Task: estimate the r²SCAN shifted to the HSE06 gap result for KYP₂O₇ [#14].
Answer: long-wavelength index of refraction 1.56, optical permittivity ε_opt 2.42, real part of the complex refractive index at 589 nm 1.57, long-wavelength birefringence 0.016, birefringence at 589 nm 0.017 and constringence 72

Task: estimate the r²SCAN+rVV10 result for K₃Sc₂VSe₆ [#12].
Answer: EFG V_zz (Sc) 0.30 ×10²¹ V/m², quadrupole asymmetry parameter for scandium 0.07, magnitude of C_Q(Sc) 1.59 MHz, highest Sc NQR frequency 0.340 MHz, EFG V_zz (V) 7.16 ×10²¹ V/m² and quadrupole asymmetry parameter for vanadium 0.05

Task: estimate the r²SCAN+rVV10 result for C₂₈H₂₉NO₅ [#1].
Answer: m_e* at 16° from a 6.8 m_0, conduction-band effective mass at 26° from [1−1−1] 28 m_0 and conduction-band effective mass at 2° from [01−1] 34 m_0

Q: What does r2SCAN meta-GGA give for AgTe₂F₉ [#2]?
A: The cell volume per atom is 14.9 Å3/atom.